Simulation summary

r²SCAN predicts that RbSr<sub>2</sub>TaO<sub>5</sub> (Immm) has an electron effective mass of 1.46 m_e.